Calculated properties

Crystal, Space group, System, Method, Remark, Result
tetragonal NbNi2, I4/mmm, -, PBEsol, -, C13 152.7 GPa; C33 400.2 GPa; C44 79.69 GPa; ν_VRH 0.362
L10 CoNi (1 1 0), -, 6.9 Å thin film, PBEsol+DMFT, -, max. long-lived d moment (PM state) 1.634 Bohr magnetons; largest instantaneous d-electron local moment 1.873 Bohr magnetons
monoclinic WRuNi2Si5, C2, -, r2SCAN, -, calculated E_gap 0.0 eV
SrFeO6I, P312, "Te substituting for I, 1 in 6", PBEsol+DMFT, not the ground state, max. long-lived d moment (PM state) 4.704 Bohr magnetons; largest instantaneous d-electron local moment 4.731 Bohr magnetons
rhombohedral BaIrRhCu, R3m, "neutral native Cu interstitial (Cu_{i}), 32-atom simulation cell", r2SCAN, -, D(E) averaged from about 0.4 eV below to about 0.4 eV above EF 0.646 states/eV per atom; spin polarization near the Fermi level -30.90 %; maximum local spin moment 0.557 Bohr magnetons
tetragonal Sr10Bi4O3, I4/mmm, "neutral Bi antisite on the Sr site (Bi_{Sr}) (site 2 of 4), 34-atom supercell, referenced to the pure elements", PBEsol, doubtful, energy of formation -0.3 eV
Yb3InC, Pm-3m, -, r2SCAN, doubtful, a-axis length 4.890 Å
MgSiPAs, -, "(010) slab, ~8 Å slab cut parallel to the {110} planes of the tetragonal parent structure", HSE06, -, CBM depth below vacuum 4.1 eV
triclinic TlBi2Cl7, P-1, "neutral Cl-site vacancy (V_{Cl}) (site 5 of 7), 40-atom simulation cell", LDA, -, net magnetic moment of the simulation cell (spin only) 1 Bohr magnetons; maximum local spin moment 0.527 Bohr magnetons
LaAg3Al2, P6/mmm, "Au substituting for Ag, 5.56% Au", HSE06, -, D(E) averaged from about 0.4 eV below to about 0.4 eV above EF 0.453 states/eV per atom
ScInLa2Se6, Pm, -, MACE-MPA-0 (machine-learned potential), doubtful: the cell and its end members may not have kept one structure, mixing energy relative to ScLaSe3 and InLaSe3 in the P21/m structure 16.82 meV/atom
monoclinic Ir7NiSn3Ge, Cm, -, HSE06, doubtful: it includes the strain energy of another functional's geometry, ΔEf -0.1 eV per atom
monoclinic Zn2ZrF8 (1 1 0), C2/m, 11.2 Å thin film, PBEsol, -, surface energy γ 0.7 J/m²
rhombohedral YScAl2N4 (11-20), R3m, 7.8 Å thin film, HSE06, -, VBM depth below vacuum 4.1 eV
tetragonal LaCr2P2 (1 0 1), I4/mmm, 10.7 Å thin film, rev-vdW-DF2, doubtful: it includes the strain energy of another functional's geometry, surface energy γ 1.7 J/m²
Cs4Mg2SnSi, Amm2, -, PBEsol, -, mh* (harmonic average over directions) 0.643 m_e; Voigt–Reuss–Hill shear modulus 5.45 GPa; Young's modulus (Voigt–Reuss–Hill average) 14.25 GPa; maximum zone-centre phonon frequency ω_max of the modelled cell 349.1 1/cm; mixing energy relative to Cs2MgSi and Cs2MgSn in the Cmcm structure 0.731 meV/atom; ν_VRH 0.307
orthorhombic Ca2Ga2O5, Ima2, "Pb substitutional on Ga (Pb_{Ga}) (6-fold site), substituted fraction x = 1/8", LDA, doubtful, calculated largest spacing between adjacent energy levels near the Fermi level 1.382 eV
tetragonal CsCaHF2, P4/mmm, "Na substitutional on Ca (Na_{Ca}), substituted fraction x = 1/6", optB88-vdW, "doubtful: the moment doesn't fit the electron count, so bands are partly filled on this k-mesh", calculated largest spacing between adjacent energy levels near the Fermi level 4.749 eV; calculated HOMO-LUMO energy gap ΔEHL 0.000 eV
rhombohedral Sc2AsSb (11-20), R-3m, 7.9 Å thin film, r2SCAN, -, D(E) averaged from about 0.2 eV below to about 0.2 eV above EF 0.146 states/eV per atom
trigonal MoCoNi (11-20), P3m1, 6.5 Å thin film, vdW-DF-cx, -, WF 4.4 eV
orthorhombic Ag2H2F5, Immm, -, SevenNet-0 (machine-learned potential), -, volume 14 Å³ per atom
orthorhombic Lu2S2Te, Immm, -, PBEsol, doubtful, me* 0.56 m_e
monoclinic SnGeSe3, P2_1/c, "nanosheet, layer number N = 1", HSE06, -, VBM depth below vacuum 5.8 eV
hexagonal LiAuC2 (11-20), P-6m2, 5.6 Å thin film, HISS+SOC, -, calculated E_gap 2.7 eV
NbSe2, P63/mmc, -, r2SCAN, -, D(E) averaged from about 0.4 eV below to about 0.4 eV above EF 0.606 states/eV per atom
orthorhombic CoPt3Ni3 (0 1 0), Imm2, 7.2 Å thin film, PBEsol, -, nearest-neighbor distance averaged over all atoms 2.480 Å; geometric slab thickness excluding atomic radii 5.783 Å; shortest interatomic distance 2.341 Å
monoclinic Nb2TiVS5O3, Cm, -, AM05, doubtful: it includes the strain energy of another functional's geometry, ΔEf -1.5 eV per atom
IrCo2Al3, P4/mmm, "neutral Al-on-Co antisite, 24-atom cell", PBEsol, -, D(E) averaged from about 0.4 eV below to about 0.4 eV above EF 0.401 states/eV per atom; spin polarization near the Fermi level 5.94 %; net magnetic moment of the simulation cell (spin only) 1.263 Bohr magnetons; maximum local spin moment 0.363 Bohr magnetons
rock-salt CaO, Fm-3m, "Mn substitutional on Ca (Mn_{Ca}), substituted fraction x = 1/16", PBEsol, -, net magnetic moment of the simulation cell (spin only) 5 Bohr magnetons; maximum local spin moment 4.351 Bohr magnetons
trigonal ThCu2P2 (11-20), P-3m1, 7.9 Å thin film, PBEsol, -, VBM depth below vacuum 3.7 eV
tetragonal Cd4AsSe2I, I-42m, -, PET-OMat-S+D3(BJ) (machine-learned potential), -, bulk modulus B 40 GPa
CaNiPN, P4/nmm, -, WC, -, D(E) averaged from about 0.2 eV below to about 0.2 eV above EF 0.397 states/eV per atom